MACE-MPA-0 (machine-learned potential) run on rhombohedral AlLaO₃, As replacing O, 1 of 24 replaced finished: energy of substitution = 9.77 eV
HISS run on Pd₈Fe₂Cr (001) surface (space group C2/m), 11.6 Å thick (remark: not the ground state) finished: E_vac − E_F = 4.49 eV